Q: What does HSE06 give for a complex of a N atom occupying an O lattice site and a missing In atom (N_O–v_In) in InGaZnO4 (indium gallium zinc oxide) (P2/m) (Ga and Zn ordered in rows, charge -1, spin 1/2, on the In site with 6 O at a mean 2.19 Å and the O site with 1 Ga and 3 In at a mean 2.15 Å, about C1 symmetry, nucleus: In with 6 O at 2.08 to 2.31 Å, 3.11 Å from the atom with the most spin) (remark: this charge is never the stable one; the isotropic part lacks core polarization)?
A: The principal ¹¹⁵In hyperfine value (smallest in size) is 9.17 MHz, the principal ¹¹⁵In hyperfine value (middle in size) is 9.56 MHz and the principal ¹¹⁵In hyperfine value (largest in size) is 14.8 MHz.

Q: What does HSE06 give for Ag on In's site in bixbyite In2O3 (Ia-3) (charge -1, spin 1/2, on the In site with 6 O at a mean 2.19 Å, about C2 symmetry, nucleus: In with 6 O at 2.14 to 2.24 Å, 3.77 Å from the atom with the most spin, mean of 2 alike) (remark: the isotropic part lacks core polarization)?
A: The principal ¹¹⁵In hyperfine value (smallest in size) is -14.1 MHz, the principal ¹¹⁵In hyperfine value (middle in size) is -18.5 MHz and the principal ¹¹⁵In hyperfine value (largest in size) is -18.8 MHz.

Q: What does HSE06 give for Pt on In's site in zinc-blende InP (F-43m) (charge +1, spin 1, about Cs symmetry, nucleus: In with 4 P at 2.55 to 2.60 Å, 4.15 Å from the atom with the most spin, mean of 2 alike) (remark: the ground state is unsure; the isotropic part lacks core polarization)?
A: The principal ¹¹⁵In hyperfine value (smallest in size) is 13.3 MHz, the principal ¹¹⁵In hyperfine value (middle in size) is 14.3 MHz and the principal ¹¹⁵In hyperfine value (largest in size) is 28.4 MHz.

Q: What does HSE06 give for a complex of an In atom occupying a Sn lattice site and the H interstitial (In_Sn–H_i) in cassiterite (SnO2) (charge +1, spin 1/2, about C1 symmetry, nucleus: In with 6 O at 2.06 to 2.31 Å, part of the defect, 2.3 Å from the atom with the most spin) (remark: the isotropic part lacks core polarization)?
A: The principal ¹¹⁵In hyperfine value (smallest in size) is -44.4 MHz, the principal ¹¹⁵In hyperfine value (middle in size) is -46.3 MHz and the principal ¹¹⁵In hyperfine value (largest in size) is -50.6 MHz.

Q: What does HSE06 give for a complex of an Ag atom occupying a Zn lattice site and an In atom occupying a Zn lattice site (Ag_Zn–In_Zn) in wurtzite ZnO (P63mc) (charge +1, spin 1/2, about C1 symmetry, nucleus: In with 4 O at 2.01 to 2.06 Å, part of the defect, 3.55 Å from the atom with the most spin) (remark: rough, as it's sensitive to the k-mesh; the isotropic part lacks core polarization)?
A: The principal ¹¹⁵In hyperfine value (smallest in size) is -3.70 MHz, the principal ¹¹⁵In hyperfine value (middle in size) is -4.05 MHz and the principal ¹¹⁵In hyperfine value (largest in size) is -4.62 MHz.